[r2SCAN with HSE06's shift] a-Sb-Se-Ge (34 at.% Se and 15 at.% Ge, balance Sb) (remark: a learned potential made the glass; this method failed a lab check: Tauc gap, between like materials): calculated Tauc gap energy ET = 0.319 eV
[r2SCAN+rVV10] amorphous silicon yttrium aluminum oxide (Si0.62Y0.22Al0.16O1.81) (remark: a learned potential made the glass): density ρ = 3.133 g/cm3, modulus of elasticity = 88.2 GPa, average coordination number of the cations = 4.65, average bond length = 1.874 angstrom, energy of formation ΔEf = -3.19 eV atom⁻¹
[r2SCAN with HSE06's shift] amorphous Zr50Ti30Pb20 oxide (remark: a learned potential made the glass): calculated Tauc gap energy ET = 4.01 eV, refractive index (633 nm) = 2.255
[r²SCAN] Ni3WP amorphous alloy (remark: a learned potential made the glass): density ρ = 10.93 g/cm3, CN_avg = 11.8, average bond length = 2.543 angstrom, energy of formation ΔEf = -0.168 eV atom⁻¹
[r2SCAN+rVV10] amorphous Ag23Se77 (remark: a learned potential made the glass): density ρ = 5.568 g/cm3, modulus of elasticity = 24.9 GPa, CN_avg = 3.28, average bond length = 2.580 angstrom, energy of formation ΔEf = 0.0554 eV atom⁻¹
[a learned potential] amorphous La50Si37Ta13 oxynitride with 20% N: density ρ = 5.487 g/cm3, atomic number density = 67.82 atoms/nm³, average coordination number of the cations = 5.833
[r2SCAN+rVV10] amorphous hafnium niobium lanthanum titanium oxide (Hf0.48Nb0.22La0.2Ti0.1O2.01) (remark: a learned potential made the glass): density ρ = 7.196 g/cm3, modulus of elasticity = 116 GPa, average coordination number of the cations = 6.42, average bond length = 2.171 angstrom, energy of formation ΔEf = -3.52 eV atom⁻¹
[r²SCAN] a-Se-Te-Ge (35 at.% Te and 25 at.% Ge, balance Se) (remark: a learned potential made the glass): DC dielectric constant = 12.9
[r²SCAN] amorphous tantalum germanium zinc aluminum oxide (Ta0.58Ge0.25Zn0.09Al0.08O2.16) (remark: a learned potential made the glass): DC dielectric constant = 13.6
[a learned potential] a-Se-Ge-Ga (29 at.% Ge and 15 at.% Ga, balance Se): density ρ = 4.651 g/cm3, atomic number density = 36.98 atoms/nm³, ⟨CN⟩ = 3.047
[r2SCAN with HSE06's shift] a-Al18.5Si18.5O59.2N3.8 (remark: a learned potential made the glass): calculated Tauc gap energy ET = 6.05 eV, refractive index (633 nm) = 1.603
[r²SCAN] Zr-La-Ta-Cu amorphous alloy (20 at.% La, 19 at.% Ta and 10 at.% Cu, balance Zr) (remark: a learned potential made the glass): density ρ = 7.997 g/cm3, CN_avg = 12.1, average bond length = 3.221 angstrom, energy of formation ΔEf = 0.174 eV atom⁻¹
[r2SCAN+rVV10] amorphous zinc tin magnesium oxide (Zn0.75Sn0.2Mg0.05O1.2) (remark: a learned potential made the glass): density ρ = 5.815 g/cm3, modulus of elasticity = 102 GPa, average coordination number of the cations = 4.57, average bond length = 2.009 angstrom, energy of formation ΔEf = -1.67 eV atom⁻¹
[r2SCAN with HSE06's shift] amorphous Ge33Si17Se30Te20 (remark: a learned potential made the glass): refractive index (1550 nm) = 3.373
[r²SCAN] a-HZO (Hf:Zr = 87:13) (remark: a learned potential made the glass): DC dielectric constant = 20.0
[r2SCAN+rVV10] a-Si-Al-O (cation ratio Si:Al = 83:17) (remark: a learned potential made the glass): density ρ = 2.295 g/cm3, modulus of elasticity = 70.7 GPa, average coordination number of the cations = 4.00, average bond length = 1.639 angstrom, energy of formation ΔEf = -2.97 eV atom⁻¹
[r2SCAN+rVV10] a-Si38.5O30.8N30.8 (remark: a learned potential made the glass): density ρ = 2.691 g/cm3, modulus of elasticity = 160 GPa, average coordination number of the cations = 3.98, average bond length = 1.690 angstrom, energy of formation ΔEf = -1.89 eV atom⁻¹
[r2SCAN with HSE06's shift] a-Ge3Se7 (remark: a learned potential made the glass; this method failed a lab check: Tauc gap, between like materials): calculated Tauc gap energy ET = 1.70 eV
[r²SCAN] a-Hf21.8Mg11.3Al10.5O28.2N28.2 (remark: a learned potential made the glass): DC dielectric constant = 19.7
[r2SCAN+rVV10] a-Ge-Te-S (36 at.% Te and 14 at.% S, balance Ge) (remark: a learned potential made the glass): density ρ = 5.135 g/cm3, modulus of elasticity = 31.4 GPa, CN_avg = 3.02, average bond length = 2.612 angstrom, energy of formation ΔEf = 0.00276 eV atom⁻¹
[r2SCAN with HSE06's shift] amorphous Si46Al21Li21B12 oxide (remark: a learned potential made the glass): calculated Tauc gap energy ET = 6.86 eV, refractive index (633 nm) = 1.523
[HSE06] amorphous aluminum magnesium silicon oxide (Al0.54Mg0.36Si0.1O1.37) (remark: a learned potential made the glass): calculated energy gap including band tails = 4.79 eV
[r2SCAN with HSE06's shift] amorphous Zn58In23W19 oxide (remark: a learned potential made the glass): calculated Tauc gap energy ET = 3.24 eV, refractive index (633 nm) = 2.047
[r²SCAN] amorphous Ni50W28B22 (remark: a learned potential made the glass): density ρ = 12.53 g/cm3, CN_avg = 11.9, average bond length = 2.487 angstrom, energy of formation ΔEf = -0.00697 eV atom⁻¹
[r²SCAN] Co-B-Fe amorphous alloy (24 at.% B and 6 at.% Fe, balance Co) (remark: a learned potential made the glass): density ρ = 8.174 g/cm3, CN_avg = 12.2, average bond length = 2.388 angstrom, energy of formation ΔEf = 0.0106 eV atom⁻¹
[HSE06] a-Si24.4Mg13.8Ti2.4O42.7N16.6 (remark: a learned potential made the glass): calculated energy gap including band tails = 3.62 eV
[r²SCAN] Zr-La-B amorphous alloy (25 at.% La and 20 at.% B, balance Zr) (remark: a learned potential made the glass): density ρ = 6.253 g/cm3, CN_avg = 11.5, average bond length = 3.162 angstrom, energy of formation ΔEf = -0.0173 eV atom⁻¹
[r²SCAN] amorphous germanium lead hafnium oxide (Ge0.5Pb0.37Hf0.13O1.63) (remark: a learned potential made the glass): DC dielectric constant = 13.8
[r2SCAN+rVV10] a-Si34.1B6O25.1N34.7 (remark: a learned potential made the glass): density ρ = 2.694 g/cm3, modulus of elasticity = 166 GPa, average coordination number of the cations = 3.83, average bond length = 1.667 angstrom, energy of formation ΔEf = -1.71 eV atom⁻¹
[r²SCAN] a-B20.4Si18.8O45.5N15.2 (remark: a learned potential made the glass): DC dielectric constant = 4.57
[r2SCAN with HSE06's shift] a-Si39.9O20.4N39.6 (remark: a learned potential made the glass): calculated Tauc gap energy ET = 4.95 eV, refractive index (633 nm) = 1.874
[r2SCAN with HSE06's shift] a-Te-Ge-As-Se (29 at.% Ge, 21 at.% As and 8 at.% Se, balance Te) (remark: a learned potential made the glass; this method failed a lab check: Tauc gap, between like materials): calculated Tauc gap energy ET = 0.687 eV